WRu2Co (Pmm2, no. 25) (on the lattice of NbRu2Co) was studied in LDA, where its DOS within ~0.2 eV of E_F equals 0.881 states/eV per atom.
Within AM05, Bi3O4I (P4/mmm, no. 123) is found to have a cell volume per atom of 19.0 A^3/atom.
Within PBEsol, Fe9Al2Pt (P-3m1, no. 164) (on the lattice of Fe9Al2In) is found to have a DOS within ~0.4 eV of E_F of 0.989 states/eV per atom, a DOS spin polarization near E_F of -21.81 %, a G_VRH of 52.58 GPa, a VRH Young's modulus of 142.1 GPa, a C11 of 285.6 GPa and a C12 of 117.2 GPa.
Pb4CdS5 (I4, no. 79) was studied in PBEsol, where its Θ_D (elastic) equals 217.4 K.
Within r2SCAN, Cd2BiPO6 (Cmc2_1, no. 36) is found to have a formation energy of -1.83 eV per atom.
BaSbAsO6 (P312) was studied in PBEsol, where its lowest zone-center optical phonon frequency (negative if imaginary) equals 93.92 cm⁻¹, its relative permittivity ε_r (electronic contribution, averaged over directions) equals 3.557, its long-wavelength index of refraction (isotropic average) equals 1.886 and its double refraction (n_e − n_o) equals -0.146.
Within LDA, C2N2O6Se2 (C2/c) is found to have a calculated smallest valence-to-conduction band gap at the same k-point of 3.209 eV.
Mn2CoAl3 (P4/mmm, no. 123) (+3% biaxial strain in the (001) plane, other dimensions held) was studied in PBEsol, where its total magnetic moment per atom equals 0.77 Bohr magnetons per atom.
TiVPtS6 (Cm, no. 8) (-3% biaxial strain in the (010) plane) was studied in LDA, where its cell volume per atom equals 16.3 A^3/atom.
Within HSEsol, V3WC4 (P4/mmm, no. 123) is found to have a calculated electronic band gap of 0.00 eV.
Within PET-OMat-S (machine-learned potential), Ni4Ge (P-1, no. 2) is found to have a cell volume per atom of 11.3 A^3/atom.
Ti2AuAg (Pmma, no. 51) was studied in r2SCAN, where its DOS within ~0.2 eV of E_F equals 0.523 states/eV per atom.
Within TASK, Ba2Sc2O5 (P4/mmm) (remark: doubtful) is found to have a hole effective mass (harmonic mean over directions) of 1.196 mₑ.
Within PBEsol, Ba2PdTe (R-3m, no. 166) is found to have a lowest zone-center optical phonon frequency (negative if imaginary) of 60.79 cm⁻¹.
Within PBEsol, half-Heusler ErNiSb (+2% biaxial strain in the (110) plane, other dimensions held) is found to have a DOS within ~0.2 eV of E_F of 2.673 states/eV per atom, an average v_F of 0.537 10⁵ m/s, a DOS spin polarization near E_F of -92.12 %, a largest local spin magnetic moment μ_spin of 2.643 μ_B, a strain-induced change in total energy of 10.81 meV/atom and a mean in-plane normal stress in the tension-positive convention of 3.885 GPa.
Within TASK, LuScCu2O2Se2 (P4mm) (-4.5% uniaxial strain along [110]) is found to have a strong-absorption onset (α = 10 μm⁻¹) of 2.828 eV, an optical reflectivity at a wavelength of 589 nm of 22.80 %, a refractive index at a wavelength of 589 nm of 2.828, an extinction coefficient κ (λ = 589 nm) of 0.000, a refractive index at a wavelength of 193 nm of 2.888 and an extinction coefficient κ (λ = 193 nm) of 1.310.
Within HSE06, VFeGa (I4mm, no. 107) is found to have a formation energy of 0.22 eV per atom.
Ti5Ir (Cmmm) was studied in MS-B86bl (remark: doubtful: it includes the strain energy of another functional's geometry), where its formation energy equals -0.33 eV per atom.
IrMoO5 (Amm2, no. 38) (at 6 GPa) was studied in MS-B86bl, where its DOS within ~0.2 eV of E_F equals 0.239 states/eV per atom.
GaAl2P3 (P3m1, no. 156) was studied in r2SCAN, where its lowest zone-center optical phonon frequency (negative if imaginary) equals 87.44 cm⁻¹.
Within r2SCAN, Sc2PtPdGa2 (P-6m2) (on the lattice of Ti2PtPdGa2) is found to have an average nearest-neighbor distance of 2.590 Å and an average distance from the Sc site to its 14 nearest neighbors of 2.856 Å.
Within r2SCAN, Cd4Pd2GaAl (P-6m2, no. 187) is found to have a DOS within ~0.2 eV of E_F of 0.212 states/eV per atom.
In4Al2N5Sb (P3m1, no. 156) was studied in HSE12, where its DOS within ~0.4 eV of E_F equals 0.081 states/eV per atom.
C12H4Cl4S4 (P21/c) (at 4 GPa) was studied in r2SCAN+D3(BJ), where its electron band mass equals 5.79 mₑ.